MoSeTe [P-3m1, trigonal] by rev-vdW-DF2 => relative energy taking the P-6m2 atomic ordering with 0% unlike-species pairs as zero -0.795 meV atom⁻¹
Ga4PAs3 [P3m1], at 3 GPa by DFT (PBE) => cell volume per atom 22.0 A^3/atom
Ba2PbTiO6 [Fm-3m] by DFT (PBE) => polycrystalline Poisson's ratio ν (Hill average) 0.252, speed of sound (longitudinal, polycrystalline) 5.720 km s⁻¹, polycrystalline shear wave velocity 3.293 km s⁻¹, Debye temperature Θ<sub>D</sub> from the average sound velocity 446.3 K
PtPd<sub>2</sub> [P-3m1, trigonal] by DFT (PBEsol) => cell volume per atom 14.7 A^3/atom